Calculated properties

r2SCAN+SOC predicts that the (101) surface of tetragonal SrCa2Au3 intermetallic in P4/mmm, No. 123 (thickness t = 3.4 Å) has a density of states within about 0.2 eV of the Fermi level of 0.720 states/eV per atom.
N12 gives the (10-10) surface of hexagonal Hf2IrAl3 intermetallic in P6_3/mmc, No. 194 (thickness t = 9.0 Å) a density of states within about 0.2 eV of the Fermi level of 0.930 states/eV per atom.
r2SCAN predicts that a (10-10) surface slab of lanthanum cobalt aluminum silicide La3CoAl3Si2 (~12 Å thick, indexed on the ordered crystal's axes) has a density of states within about 0.2 eV of the Fermi level of 0.562 states/eV per atom.
HSE06 gives the (110) surface of tetragonal Ca2LaY intermetallic in P4mm, No. 99 (thickness t = 10.5 Å) a density of states within about 0.2 eV of the Fermi level of 1.053 states/eV per atom.
r2SCAN+SOC gives the (110) surface of cubic ZrCu2Ga intermetallic in Fm-3m, No. 225 (thickness t = 6.5 Å) a density of states within about 0.2 eV of the Fermi level of 0.565 states/eV per atom.
HISS+SOC predicts that the (100) surface of Nb2Au in P4/nmm (8.4 Å film) has a density of states within about 0.2 eV of the Fermi level of 0.433 states/eV per atom.
HSE06 gives rhombohedral tantalum niobium phosphide Ta2NbP3 in R32, No. 155 a density of states within about 0.2 eV of the Fermi level of 0.115 states/eV per atom.
vdW-DF-cx gives hexagonal La6IrSn2 intermetallic in P-62m, No. 189 a density of states within about 0.2 eV of the Fermi level of 1.378 states/eV per atom.
r2SCAN+SOC predicts that the (110) surface of tetragonal Ta2AuAl intermetallic in P4mm, No. 99 (thickness t = 4.0 Å) has a density of states within about 0.2 eV of the Fermi level of 0.858 states/eV per atom.
PBEsol gives the (001) surface of orthorhombic Ir5Rh4 intermetallic in Immm, No. 71 (thickness t = 22.8 Å) a density of states within about 0.2 eV of the Fermi level of 1.117 states/eV per atom.
SOGGA gives the (100) surface of tetragonal Ti2Pd2In intermetallic in P4/mbm, No. 127 (thickness t = 11.0 Å) a density of states within about 0.2 eV of the Fermi level of 1.217 states/eV per atom.
PBEsol predicts that the orthorhombic tantalum tungsten nitride TaWN2(010) surface in Cmc2_1, No. 36 (thickness t = 8.7 Å) has a density of states within about 0.2 eV of the Fermi level of 0.351 states/eV per atom.
rev-vdW-DF2 gives orthorhombic tantalum niobium germanide TaNb2Ge6 in C222, No. 21 a density of states within about 0.2 eV of the Fermi level of 0.414 states/eV per atom.
r2SCAN gives the (10-10) surface of LaIr2PdAl4 in R-3m (3.7 Å film) (remark: doubtful) a density of states within about 0.2 eV of the Fermi level of 0.515 states/eV per atom.
PBEsol predicts that the (11-20) surface of CoPdNi2 in P3m1 (6.4 Å film) has a density of states within about 0.2 eV of the Fermi level of 1.416 states/eV per atom, a spin polarisation near the Fermi level of -75.88 % and a largest spin moment on one atom of 2.011 μB.
r2SCAN+rVV10 gives the (001) surface of CoCu3Sn6 in P21/c (13.7 Å film) a density of states within about 0.2 eV of the Fermi level of 0.427 states/eV per atom.
r2SCAN+D3(BJ) predicts that the (110) surface of tetragonal RuPt4Pd intermetallic in P4/mmm, No. 123 (thickness t = 7.7 Å) has a density of states within about 0.2 eV of the Fermi level of 1.355 states/eV per atom.
r2SCAN gives the (10-10) surface of ScCoGe in P-62m (22.0 Å film) a density of states within about 0.2 eV of the Fermi level of 0.615 states/eV per atom.
r2SCAN+rVV10 predicts that the (11-20) surface of AuAg in P-6m2 (5.7 Å film) has a density of states within about 0.2 eV of the Fermi level of 0.344 states/eV per atom.
PBEsol gives the tetragonal C1 N2 Nb1 Ti2(110) surface in I4mm, No. 107 (thickness t = 8.6 Å) a density of states within about 0.2 eV of the Fermi level of 0.408 states/eV per atom.
PBEsol predicts that the (10-10) surface of Mg3Y3Au2Cu in P-62m (13.0 Å film) has a density of states within about 0.2 eV of the Fermi level of 0.825 states/eV per atom.
vdW-DF2 gives the (11-20) surface of AgCu4Al3 in P3m1 (5.5 Å film) (remark: doubtful: the k-mesh, or the interpolation on it, may be too coarse) a density of states within about 0.2 eV of the Fermi level of 0.351 states/eV per atom.
PBEsol predicts that tetragonal HfTiNbSn intermetallic in P4mm, No. 99 has a density of states within about 0.2 eV of the Fermi level of 0.697 states/eV per atom, a mean Fermi velocity of 3.772 10⁵ m/s, a shear modulus (Hill average) of 53.58 GPa, a Young's modulus (Hill average) of 141.1 GPa, an elastic constant C11 of 173.6 GPa and an elastic constant C12 of 115.0 GPa.
HSE06 gives the monoclinic zirconium titanium carbide Zr5TiC6(100) surface in C2/m, No. 12 (thickness t = 20.8 Å) a density of states within about 0.2 eV of the Fermi level of 0.097 states/eV per atom.
PBEsol gives the tetragonal dysprosium iron silicide DyFe4Si2(100) surface in P4_2/mnm, No. 136 (thickness t = 3.5 Å) a density of states within about 0.2 eV of the Fermi level of 1.605 states/eV per atom, a spin polarisation near the Fermi level of -67.38 % and a largest spin moment on one atom of 4.620 μB.
HISS predicts that the hexagonal manganese germanide Mn3Ge(10-11) surface in P6_3/mmc, No. 194 (thickness t = 15.0 Å) has a density of states within about 0.2 eV of the Fermi level of 0.376 states/eV per atom, a spin polarisation near the Fermi level of -22.94 % and a largest spin moment on one atom of 3.964 μB.
r2SCAN+rVV10 gives the (110) surface of tetragonal CaIr2Sn2 intermetallic in P4/nmm, No. 129 (thickness t = 6.5 Å) a density of states within about 0.2 eV of the Fermi level of 0.495 states/eV per atom.
GAM gives the (110) surface of tetragonal Nb5IrRh4 intermetallic in P4/mmm, No. 123 (thickness t = 6.0 Å) a density of states within about 0.2 eV of the Fermi level of 1.076 states/eV per atom.
HSEsol gives the (110) surface of tetragonal ZrTiPd2 intermetallic in P4/mmm, No. 123 (thickness t = 10.8 Å) a density of states within about 0.2 eV of the Fermi level of 0.728 states/eV per atom.
r2SCAN gives a (010) film of Mg3In2Ga (about 14 Å thick ({110} on the underlying tetragonal axes), with Pb for the outermost Ga) (remark: doubtful) a density of states within about 0.2 eV of the Fermi level of 0.435 states/eV per atom.
HSE06 predicts that the (010) surface of orthorhombic zirconium monogermanide (ZrGe) in Cmcm, No. 63 (thickness t = 5.0 Å) has a density of states within about 0.2 eV of the Fermi level of 0.371 states/eV per atom.
HSE06 gives the monoclinic yttrium aluminum chloride Y4AlCl5(010) surface in C2/m, No. 12 (thickness t = 5.6 Å) a density of states within about 0.2 eV of the Fermi level of 0.532 states/eV per atom.